First-principles data

We ran PBE on Al₂NP (112̄0) (P3m1) (d_slab = 5.2 Å) and found that its calculated energy band gap is 1.4 eV.